Simulation summary

Rh₂Mg₃Pr₄ (P2/m) | r2SCAN (remark: 4f moments left out) | total magnetic moment per atom: 0.00 μ_B/atom